DFT results

- the reaction Ta(NH3)I4* → Ta(NH2)I4* + H* on N-terminated ε-TaN(10-11): r²SCAN+rVV10//rev-vdW-DF2 (remark: this method puts whole depositions too far uphill) reaction energy relative to isolated adsorbed species, without coadsorbate interactions -1.32 eV
- F_i defect in amorphous In-Ga-Zn oxide, cation ratio In:Ga:Zn = 3:2:1, site of a threefold-coordinated fluoride anion at charge -1, F bound to Zn at 2.09 Å and In at 2.15 and 2.34 Å, E_F at the bottom of the conduction band, with respect to ½F2: HISS (remark: a learned potential made the glass; not checked against measurements; one site in one model) E^f (q = -1) -3.84 eV
- diamond cubic Si, H_{i}-v_{Si} complex, q = 0, S = 1/2, approximate Cs symmetry: hybrid DFT (HSE06) total spin population on the H atoms 0.05 electrons, total spin population on the Si atoms 0.95 electrons
- an isolated pair of neutral Mn and Au atoms, lowest electronic state found, relative to the separate atoms: scalar-relativistic r²SCAN (remark: not checked against measurements) pair potential V(r) at r = 1.3 Å 41.43 eV, pair potential V(r) at r = 1.4 Å 26.34 eV, pair potential V(r) at r = 1.5 Å 16.63 eV, pair potential V(r) at r = 1.6 Å 9.784 eV, pair potential V(r) at r = 1.8 Å 2.068 eV, pair potential V(r) at r = 2 Å -1.175 eV
- aqueous-phase conversion of [Ru(H2O)6]³⁺ to [Ru(C6H4O2)(H2O)4]⁺ by uptake of C6H4O2²⁻ and loss of 2 H2O, ligand, in any protonation state: catecholate: r²SCAN-D4/SMD//B3LYP-D4 with 12 explicit outer waters (remark: the same calculation in ωB97M-V/SMD missed its lab check; the method's mean absolute error on like measurements is 1.9 log units) common logarithm of the equilibrium binding constant at 25 °C 23.2
- hydroxylated m-ZrO2(001) (7.5 bridging OH nm⁻²), reaction O-Hf(NEtMe)3* + H2O → O-Hf(NEtMe)2(OH)* + HNEtMe (co-reactant's ligand exchange; following O-H* + Hf(NEtMe)4 → O-Hf(NEtMe)3* + HNEtMe; the grafted Hf is bonded to two O and one OH of the surface), slab model with a 1.07 nm² lateral cell: RPBE//r²SCAN+rVV10 (remark: not checked against measurements) binding energy before reaction (negative if bound) -0.24 eV, reaction energy from separated reactants to separated products -1.35 eV, reaction energy for the lowest-energy site found, between separated reactants and separated products -2.23 eV, pre-desorption reaction energy, from separated reactants to adsorbed products -0.65 eV, desorption energy of the gas-phase product -0.70 eV
- w-Al0.83Sc0.17N:Gd with Gd at 4.17% of cation sites, zero pressure, single Al38Sc8Gd2N48 SQS realization, uniform (no nucleation or domain walls) switching through the layered hexagonal structure: r²SCAN+rVV10 (remark: this method missed its lab check; real films switch at far lower fields) homogeneous-switching coercive field from the path's steepest slope, forward 22.2 MV/cm, backward intrinsic coercive field (maximum-slope estimate from the switching path) 22.2 MV/cm
- otherwise clean Si(001)-2×1, with its top layer of Ge, reaction SiH2* → SiH* + H* (decomposition of an adsorbed fragment; the group's H moves to a surface Ge atom that is two bonds from its site) bridging the two atoms of one dimer (Ge and Ge), 2.36 nm² cell: HSE06-D3(BJ)//r²SCAN+rVV10 (remark: not checked against measurements; the path was followed in a higher electronic state) reaction energy (negative = exothermic) 0.58 eV